Calculated properties

Task: estimate the DFT-PBE result for Cs6OBr4 (space group R-3c) (+1.6% biaxial strain in the (0001) plane, other dimensions held).
Answer: mean distance to the nearest neighbour 3.209 Å, shortest distance from Cs to its first shell of neighbours 2.914 Å and longest distance from Cs to its first shell of neighbours 2.914 Å

Task: estimate the MACE-MPA-0+D3(BJ) (machine-learned potential) result for cubic SrLaZnTaO6 (space group F-43m, #216).
Answer: energy of formation -3.0 eV per atom